Calculated properties

rhombohedral Sn₂MoS₆ in #148; rev-vdW-DF2 (remark: doubtful: the cell's symmetry or starting geometry may have kept it from a lower structure); avg. NN distance r_NN 2.466 Å
rock-salt ScS in Fm-3m, (110) surface, 7.3 Å film; DFT-r2SCAN; avg. NN distance r_NN 2.539 Å; film thickness (nucleus to nucleus) 5.691 Å; shortest interatomic contact 2.463 Å
trigonal VSe₂ in #164, two-dimensional (2D) nanosheet, 1-layer; PBE+D3(BJ); avg. NN distance r_NN 2.479 Å; geometric thickness (center to center of the outermost atoms) 3.186 Å; a-axis lattice constant 3.291 Å
orthorhombic NiB (001) in #63, 7.5-Å-thick slab; DFT-PBE; avg. NN distance r_NN 1.936 Å; film thickness (nucleus to nucleus) 5.847 Å; shortest interatomic contact 1.781 Å
rhombohedral Bi (112̄0) in #166, 9.2-Å-thick slab; DFT-PBE; avg. NN distance r_NN 3.070 Å; film thickness (nucleus to nucleus) 6.720 Å; shortest interatomic contact 3.070 Å
monoclinic AlSe in #12, two-dimensional (2D) nanosheet, 5 ML; r2SCAN+D3(BJ); avg. NN distance r_NN 2.448 Å; geometric thickness (center to center of the outermost atoms) 25.49 Å; average spacing between neighboring layers 5.583 Å
monoclinic ordered GaSe₀.₂₅S₀.₇₅ in #8, two-dimensional (2D) nanosheet, 2 ML; r2SCAN+D3(BJ); avg. NN distance r_NN 2.347 Å; geometric thickness (center to center of the outermost atoms) 12.57 Å; average spacing between neighboring layers 7.856 Å
rutile TiO₂ (001) in #136, 4.4-Å-thick slab; DFT-PBEsol; avg. NN distance r_NN 1.864 Å; film thickness (nucleus to nucleus) 2.855 Å; shortest interatomic contact 1.846 Å
orthorhombic PtIrO₄ (010) in #65, 9.7-Å-thick slab; DFT-PBE; avg. NN distance r_NN 1.984 Å; film thickness (nucleus to nucleus) 8.938 Å; shortest interatomic contact 1.922 Å
L12 Pd₃Au (111), 11.3-Å-thick slab; DFT-PBEsol; avg. NN distance r_NN 2.763 Å; film thickness (nucleus to nucleus) 9.186 Å; shortest interatomic contact 2.758 Å
orthorhombic ordered Hf₀.₅Zr₀.₅O₂ (100) in #65, 3.4-Å-thick slab; DFT-PBEsol; avg. NN distance r_NN 2.044 Å; film thickness (nucleus to nucleus) 2.561 Å; shortest interatomic contact 2.029 Å
monoclinic ordered Sn₀.₅Ge₀.₅O₂ (010) in #14, 7.5-Å-thick slab; DFT-PBE; avg. NN distance r_NN 1.889 Å; film thickness (nucleus to nucleus) 6.781 Å; shortest interatomic contact 1.771 Å